Calculated properties

We ran r2SCAN+rVV10 on marcasite iron ditelluride and found that its net magnetic moment μ is 0.00 μ_B/atom. We ran HSE06 on HgKCsCl4 in Ama2, orthorhombic and found that its calculated VBM–CBM gap is 4.47 eV. When CoVB2 in Pnma, orthorhombic is calculated with r2SCAN, the mean atomic volume is 8.6 Å³ per atom. In experiments on PtFe3 (phase not stated), the Curie temperature is 453 K. We ran PBE force theorem, Monte Carlo on PtFe3 in Pm-3n, cubic (transition: Curie) and found that its Curie temperature from the magnetic force theorem is 1394 K. We ran PBE on Mn2LiGe in F-43m, cubic and found that its net magnetic moment μ is 0.25 μ_B/atom. We ran r2SCAN on ordered Cs0.5Na0.5Au in P4/mmm, tetragonal and found that its theoretical density is 7.80 g cm⁻³, its cohesive energy of the solid is 2.43 eV/atom and its electronic DOS g(EF) is 0.057 per eV per atom. We ran PBE on Bi2EuO4Br in P4/mmm, tetragonal and found that its theoretical density is 8.07 g cm⁻³, its E_hull (compound itself excluded from the hull) is -50 meV atom⁻¹ and its cohesive energy of the solid is 4.38 eV/atom. We ran PBE+U on FeMnO3 in C2, monoclinic and found that its max. atomic moment is 3.79 Bohr magnetons, its net magnetization is 0.00 T and its energetic preference for ferromagnetism over the lowest-lying alternative ordering is -123 meV per magnetic atom. We ran HSE06 on GaTl3F6 in P2_1/c, monoclinic and found that its calculated VBM–CBM gap is 4.75 eV. We ran r2SCAN+U+rVV10 on MnGe3O7 in R-3, rhombohedral and found that its net magnetic moment μ is 0.00 μ_B/atom. We ran r2SCAN on Co2GdBaO5 in P4/mmm, tetragonal and found that its calculated VBM–CBM gap is 0.00 eV. When Cs2CoMnF6 in I4/mmm is calculated with r2SCAN+rVV10, the mean atomic volume is 15.3 Å³ per atom. We ran r2SCAN on Ni2IrSi in Imma and found that its E_f is -0.41 eV/atom. When ZnPt2Ni in P4/mmm, tetragonal is calculated with r2SCAN, the theoretical density is 15.67 g cm⁻³, the E_hull (compound itself excluded from the hull) is 18 meV atom⁻¹, the cohesive energy of the solid is 4.74 eV/atom and the electronic DOS g(EF) is 0.54 per eV per atom. When MgFe4As2 in P42/mnm is calculated with r2SCAN, the max. atomic moment is 2.83 Bohr magnetons, the net magnetization is 1.24 T, the modulus of the electron spin polarization P(EF) is 45 % and the energetic preference for ferromagnetism over the lowest-lying alternative ordering is 28.3 meV per magnetic atom. We ran r2SCAN+U on Mn3Cs4F12 in Cmmm, orthorhombic and found that its theoretical density is 4.59 g cm⁻³ and its E_hull (compound itself excluded from the hull) is 8 meV atom⁻¹. We ran PBE on NiTm2BaO5 in Immm, orthorhombic (remark: 4f moments left out) and found that its max. atomic moment is 1.38 Bohr magnetons, its net magnetization is 0.00 T and its energetic preference for ferromagnetism over the lowest-lying alternative ordering is -148 meV per magnetic atom. When ZnCuKTe2 in Cccm, orthorhombic is calculated with r2SCAN, the calculated smallest direct gap is 1.56 eV. We ran r2SCAN on PrBi6Te in P4/nmm (remark: 4f moments left out) and found that its net magnetic moment μ is 0.00 μ_B/atom. When La2CCl2 in P-3m1, trigonal is calculated with HSE06, the calculated smallest direct gap is 1.13 eV. We ran HSE06 on CsCdI3 (caesium cadmium triiodide) in F222, orthorhombic and found that its calculated smallest direct gap is 3.57 eV, its theoretical density is 3.94 g cm⁻³ and its E_hull (compound itself excluded from the hull) is 44 meV atom⁻¹. We ran PBE0 on CoIBr in I2_12_12_1, orthorhombic and found that its calculated smallest direct gap is 4.40 eV and its theoretical density is 3.96 g cm⁻³. When half-Heusler BiPtSc is calculated with r2SCAN, the rigidity modulus is 48 GPa and the E is 126 GPa. We ran PBE on W2Nb2K3O12 in P-4m2, tetragonal and found that its bulk modulus B0 is 153 GPa.